Q: What does r2SCAN+rVV10 give for the band of the antisymmetric Si-H stretch of SiH2 bonded to two Si (one mode per cell) at the reacting site after the step Si2H6(g) → Si2H5* + H* (at two neighbouring top atoms (bare Si and bare Si)) on otherwise H-terminated Si(111) (cell covering 1.2 square nanometres) (remark: the product may have lower forms)?
A: The harmonic frequency is 2183 cm^-1, the Morse estimate of the anharmonic vibrational wave number is 2106 cm^-1 and the vibrational wavenumber in the harmonic approximation with hydrogen exchanged for deuterium is 1576 cm^-1.

Q: What does rev-vdW-DF2 give for the band of the O-H stretch of weakly hydrogen-bonded OH bonded to Hf and Si (mixed with the O-H stretch of hydrogen-bonded OH bonded to Si; one mode per cell) at the reacting site after the step O-HfCl3* + Me2NNH2 → O-HfCl2(NHNMe2)* + HCl (earlier: HfCl4 binds at O-H and loses Cl as HCl) on Q³ α-cristobalite SiO$_{2}$(101) surface (4.9 SiOH nm⁻²) (cell covering 1.6 square nanometres) (remark: such values missed their lab check in r2SCAN+rVV10; the product may have lower forms)?
A: The harmonic frequency is 3535 cm^-1.

Task: estimate the rev-vdW-DF2 result for the band of the bend of CH bonded to two C and Ru (mixed with the C-C stretch of CH bonded to two C and Ru; the 4th highest in wavenumber of 6 such; 2 modes per cell) at the reacting site after the step RuCp2 → Ru(C5H5)* + C5H5* on clean (111) surface of copper (cell covering 0.9 square nanometres) (remark: such values missed their lab check in r2SCAN+rVV10; the product may have lower forms).
Answer: harmonic vibrational frequency (intensity-weighted average) 978 cm^-1

Task: estimate the r2SCAN+rVV10 result for the band of the N-H stretch of hydrogen-bonded NH2 bonded to Hf and Si (one mode per cell) at the reacting site after the step N-H* + HfI4 → N-HfI3* + HI on (0001)-oriented β-Si$_{3}$N$_{4}$ with 6.0 NH$_{2}$ and 6.0 NH surface species per nm² (cell covering 1.5 square nanometres) (remark: such values missed their lab check in r2SCAN+rVV10; the product may have lower forms).
Answer: harmonic frequency 3204 cm^-1 and vibrational wavenumber in the harmonic approximation with hydrogen exchanged for deuterium 2327 cm^-1